Calculated properties

## InAlSb2 (P-4m2, #115)
mBJ results
remark: doubtful
electron effective mass: 0.08 electron masses

## AgAu3S2 (C2/m, #12)
r2SCAN results
electron effective mass: 0.29 electron masses

## Ga3AlO6 (Cm, #8), +1.5% uniaxial strain along [001]
PBEsol results
electron effective mass: 0.27 electron masses

## ScGaN2 (P-4m2, #115)
LDA results
electron effective mass: 0.35 electron masses

## MgScGaO4 (R3m, #160)
PBEsol results
electron effective mass: 0.41 electron masses

## CSi3O8 (Cmmm, #65)
r2SCAN results
electron effective mass: 0.55 electron masses

## Ba2SrZr3O9 (Cmmm, #65)
PBEsol results
electron effective mass: 0.49 electron masses

## Pb6SeTe5 (C2/m, #12), -1.2% biaxial strain in the (100) plane
GLLB-SC results
electron effective mass: 0.16 electron masses